Calculated properties

Formula  Symmetry  Case  Method  Remark  Result
SrTi2Nb2O6  Cmmm  Cl substituting for O (3-fold site), 1 in 18  BLYP  -  calculated gap between filled and empty levels 0.000 eV
monoclinic RhPtPd4  C2/m  -  PBEsol  -  lowest optical phonon at the zone centre (negative if imaginary) 63.87 cm⁻¹
BaAl2Te4  P4/nbm  (101) surface, 10.5 Å film  HISS  doubtful: the cells may differ in a second way, such as a distortion that only some of them made, so their differences needn't come from the stated change  ionization energy 5.99 eV
Sc3PtC  Imma  neutral Pt vacancy, 30-atom cell  BEEF-vdW  -  density of states within about 0.4 eV of the Fermi level 0.871 states/eV per atom
monoclinic VMo4  C2/m  (001) surface plane, 10.7 Å thick layer  HSE03  -  calculated band gap 0.00 eV
triclinic Ga6PAs2Sb3  P1  substitutional Te impurity at the Sb site (Te_{Sb}) (site 3 of 3), 1 of 6 replaced  r2SCAN  -  lattice constant a 4.191 Å; lattice constant b 7.203 Å; lattice constant c 11.00 Å; mean distance from the doped site to its 4 nearest neighbours 2.733 Å; change in volume per atom 1.371 %
monoclinic Mn2Fe  C2/m  (001) surface plane, 11.2 Å thick layer  HSE06  -  density of states within about 0.2 eV of the Fermi level 0.814 states/eV per atom
MgCoAs  Pnma  (110) surface, 5.0 Å film  HSE06  -  work function 4.18 eV
tetragonal bismuth oxytelluride (Bi2O2Te)  I4/mmm  substitutional Pb impurity at the Bi site (Pb_{Bi}), 1 of 10 replaced  HSE06  -  calculated widest gap near the Fermi level 0.388 eV; calculated gap between filled and empty levels 0.000 eV
monoclinic ordered In0.25Ga0.75As  Pm  neutral native In interstitial (In_{i}), 32-site supercell, all Δμ = 0 relative to the elemental phases  PBEsol  doubtful: a label or description may not fit the structure that was computed  defect formation energy 2.20 eV
CdI2-type hafnium disulfide  -  substitutional Zn impurity at the Hf site (Zn_{Hf}), 1 of 9 replaced  r2SCAN+D3(BJ)  -  lattice constant a 3.627 Å; lattice constant c 5.710 Å; mean distance from the doped site to its 6 nearest neighbours 2.536 Å; change in volume per atom -3.001 %
CoSb2-type iridium pernitride  -  (001) surface plane, 6.9 Å thick layer  LDA  doubtful: it includes the strain energy of another functional's geometry  surface energy 1.45 J/m2